Simulation summary

Compound & System & Method & Remark & ⁶⁷Zn isotropic hyperfine interaction A_iso [MHz] & b(⁶⁷Zn) (hyperfine convention A∥ = a + 2b) [MHz] \\
\hline
wurtzite OZn & S_O center, charge +1, spin 1/2, about C1 symmetry, nucleus: Zn with 3 O at 1.93 to 1.94 Å and 1 S at 2.28 Å, 2.28 Å from the atom with the most spin, the lower in isotropic coupling's size of 2 such & PBEsol on HSE06 geometries & this charge is never the stable one; not fully relaxed; probably depends on the cell's size; sensitive to the k-mesh; the isotropic part lacks core polarization & -5.38 & 1.50 \\